Calculated properties

Formula & Space group & Case & Method & Reduction limit V$_{red}$ (vs. Mg) [V] & First-step Mg uptake capacity [mAh/g] & Oxidation potential vs. Mg metal [V] & Mg capacity of the first oxidation step [mAh/g] \\
\hline
MgV$_{2}$Ru$_{3}$ & P4/mmm & metal: Mg & r²SCAN & 0.00 & 0 & 0.34 & 125 \\